Simulation summary

crystal & space group & case & functional & remark & substitution energy [eV] \\
\hline
rock-salt InSe & Fm-3m & Gd substituting for In, 1 in 16 & SevenNet-l3i5 (machine-learned potential) & - & -3.12 \\
MgPtAgGa & F4̄3m, No. 216 & cadmium replacing magnesium (Cd_Mg), 1 of 8 replaced & PBEsol & - & 0.99 \\
Sr₉Sn₃O₂ & P3̄m1, No. 164 & bismuth replacing tin (Bi_Sn) (site 2 of 2), 1 of 6 replaced & r2SCAN+SOC & - & 0.00 \\
HfCo4Ga3 & P4/mmm & Sc substituting for Hf, 1 in 4 & optPBE-vdW & doubtful: it includes the strain energy of another functional's geometry & -0.12 \\
PuP & Fm-3m & Te substituting for P, 1 in 16 & PBEsol & doubtful & 0.62 \\
Pd₄AgZn₅ & P4/mmm, No. 123 & platinum replacing silver (Pt_Ag), 1 of 4 replaced & PBEsol & - & -1.06 \\
AgInGa2 & P4/mmm & Zn substituting for Ag, 1 in 8 & MACE-MPA-0 (machine-learned potential) & - & 0.10 \\
In6TeS3Se2 & P3m1 & As substituting for S (site 2 of 3), 1 in 9 & rVV10 & - & 1.48 \\